r2SCAN meta-GGA run on orthorhombic CaPb2MgO6 in Pmn21, orthorhombic finished: calculated density = 7.42 g/cc, E_compound − E_competing phases = 83 meV/atom, E_coh per atom = 4.44 eV per atom
HSE06 hybrid DFT run on rhombohedral ScIn3S6 in R3, rhombohedral finished: computed lowest direct bandgap = 2.43 eV
HSE06 hybrid DFT run on monoclinic SrB5C2N2H3 in Pc, monoclinic finished: formation enthalpy = -0.62 eV per atom
G₀W₀@r2SCAN (with r2SCAN's spin-orbit coupling added) run on trigonal CaPbCdF6 in P3m1, trigonal finished: smallest direct bandgap in single-shot GW (G₀W₀) with spin–orbit effects = 7.38 eV, computed energy difference between the lowest direct and fundamental quasiparticle gaps (G₀W₀ including spin–orbit coupling) = 1.02 eV